DFT results

[DFT (PBEsol)] Ni₉Ge₂As [No. 123], silicon-on-germanium substitution, 1 in 8 (remark: doubtful: the average over energy may be far from the value at the Fermi level itself, and can even change the other way): N(E) within ~0.4 eV of EF = 0.643 states/eV per atom
[r2SCAN meta-GGA] Ni₅Ga₂Si (nickel gallium silicide) [No. 139], neutral silicon on the nickel site (next to 8 Ni and 4 Si), 32-atom cell: average outward relaxation of the first-neighbor shell around the defect = -0.014 Å, maximum host-atom displacement Δr_max = 0.143 Å
[WC] LaZnAl₂Si (lanthanum zinc aluminum silicide) [No. 107], neutral silicon on the zinc site, 25-atom cell: N(E) within ~0.4 eV of EF = 0.427 states/eV per atom
[PET-OMat-S (machine-learned potential)] CsTl₂NbTe₂Se₂ [No. 42]: GH = 6.28 GPa, Young's modulus (Voigt–Reuss–Hill average) = 16.46 GPa, largest normal-mode wavenumber at the simulation cell's Brillouin-zone center = 306.7 cm⁻¹, E_mix (ref. CsTl₂NbTe₄ and CsTl₂NbSe₄, both I4̄2m) = -19.20 meV atom⁻¹, Poisson's ratio νH in the Hill approximation = 0.311, polycrystalline longitudinal sound velocity = 2.016 km/s
[r²SCAN+D3(BJ)] TaWS₃Te [No. 8], two-dimensional structure, 1 layer: average nearest-neighbor distance ⟨dNN⟩ = 2.473 Å, vertical distance between the top and bottom atoms = 3.606 Å, unit cell dimension a = 3.232 Å, unit-cell parameter b = 5.809 Å
[vdW-DF3-opt1] CsRbHg2 [P-1]: N(E) within ~0.4 eV of EF = 0.646 states/eV per atom
[DFT (PBEsol)] Hf2FeCo6 [C2/m]: mean atomic volume = 12.3 Å^3/atom
[HSE06 hybrid DFT] LuNbO4 [C2/m], (001) surface, 6.7 Å film: electron affinity χ = 3.26 eV